Compound, Symmetry, System, Method, Remark, Result, experimental value
CrMn2GaN, P4/mmm, -, LDA, -, lattice constant a 3.714 Å; lattice constant c 7.404 Å; density 7.986 g/cm³; mean distance to the nearest neighbour 2.000 Å; shortest distance from Cr to its first shell of neighbours 1.857 Å; longest distance from Cr to its first shell of neighbours 1.857 Å, -
Sc6InN7, "R-3m, No. 166", uniaxial [11-20] strain of +0.75%, GGA-PBE, doubtful: the gap is so narrow that the bands may be inverted, electron effective mass 0.34 m_e, -
In2GaAlP4, "P3m1, No. 156", "40% unlike-species pairs, P3m1 ordering", GGA-PBE, -, volume 24 Å³/atom, -
AgSbCl4, "P3m1, No. 156", -, PBE+D3(BJ), -, theoretical band gap 1.3 eV, -
4H-SiC, -, at 3 gigapascals, GGA-PBE, -, lowest optical phonon at the zone centre (negative if imaginary) 190.9 cm⁻¹; mean electronic relative permittivity 7.090, "SiC (4H, P63mc) at ambient pressure: electronic permittivity 6.78 (along c)"
tetragonal CaTiO3, "I4/mcm, No. 140", "(001) in-plane biaxial strain of +2%, no out-of-plane cell relaxation", GGA-PBE, -, theoretical smallest direct gap 2.165 eV, "unstrained CaTiO3 (orthorhombic perovskite, Pnma): smallest direct gap 3.5 eV (Gamma-Gamma, approximate)"
Ge2S2TeSe, "P3m1, No. 156", -, PBE+D3(BJ), -, volume 22 Å³/atom, -
Sn2SiS6, -, nanosheet, HSE, -, theoretical band gap 2.1 eV, -